Simulation summary

Task: estimate the OFR2 result for orthorhombic Mg₄Mo₃WN₈ [Imm2] (remark: doubtful: it includes the strain energy of another functional's geometry).
Answer: MgMoN₂–MgWN₂ mixing energy (P63/mmc endmembers as reference) -1.532 meV per atom